Computed values

- intermetallic TaRhCu2 in I-4m2, Va_Ta⁰ center, 36 atoms/cell: hybrid DFT (HSE06) D(E) averaged from about 0.4 eV below to about 0.4 eV above EF 0.261 states/eV per atom
- LaYBC2 in I4mm, Va_La⁰ center, 25 atoms/cell: DFT (r2SCAN) D(E) averaged from about 0.4 eV below to about 0.4 eV above EF 0.229 states/eV per atom
- ordered Ta1.5Nb1.5Pt in R32: mBEEF D(E) averaged from about 0.4 eV below to about 0.4 eV above EF 0.995 states/eV per atom
- TiNi5As in P4/mmm, neutral Ti vacancy, 28-atom cell: N12 D(E) averaged from about 0.4 eV below to about 0.4 eV above EF 0.416 states/eV per atom